Computed values

initially clean Pd(110) after adsorption of 14.0 Cl atoms per nm², reaction Cl(g) → Cl(surface), surface area of 0.86 nm² per cell | RPBE//r2SCAN+rVV10 (remark: r2SCAN+rVV10 missed its lab check; a rebuilt layer, which a real surface needn't reach; its electronic state is in doubt; r2SCAN+rVV10's magnetism here may be an artefact) | mean energy change of the reaction on going from zero to this coverage: -2.18 eV
a Si dangling bond (backed by two Ge and one Si) near the interface of HfO2/SiO2 on Si0.75Ge0.25(001) strained to Si, 0.6 Å into the Si0.75Ge0.25 from interface 4, the lower (001) face of Si0.75Ge0.25 against SiO2, total charge 0, reaction: Si• + HF → Si-F + H | r²SCAN (remark: one path at one site in one model; the released atom ends up bonded, not free; not checked against measurements) | energy of reaction (final minus initial state): -0.11 eV